Computed values

Crystal; Symmetry; Method; Result
α-Ti6Sn5; -; DFT-r2SCAN; "largest magnetic moment from the spin density integrated over an atomic sphere 0.45 μB; energy by which the best altermagnetic configuration is favored over the best non-altermagnetic one -6.1 meV per magnetic atom"
Mg3Fe4V6O24; P-1; r²SCAN+U; largest magnetic moment from the spin density integrated over an atomic sphere 3.96 μB
Gd2W4O15; P-1; DFT-r2SCAN; largest magnetic moment from the spin density integrated over an atomic sphere 6.87 μB
ZrCoPdZn; F-43m; DFT-r2SCAN; largest magnetic moment from the spin density integrated over an atomic sphere 1.57 μB
Ti4Zn3Ga; Pmmm; DFT-r2SCAN; largest magnetic moment from the spin density integrated over an atomic sphere 0.82 μB
Cs3NpSb2Te6; C2/m; r²SCAN+rVV10; largest magnetic moment from the spin density integrated over an atomic sphere 3.84 μB
YFe2P2; I4/mmm; DFT-r2SCAN; largest magnetic moment from the spin density integrated over an atomic sphere 1.01 μB
ScFe3Si2; P6/mmm; DFT-r2SCAN; largest magnetic moment from the spin density integrated over an atomic sphere 2.21 μB